1. Tl3PrNd2Se6 in #12: r2SCAN+rVV10 splitting of the top two valence bands 1.03 eV
2. Tl6ICl5 in #12: r2SCAN+rVV10 splitting of the top two valence bands 0.52 eV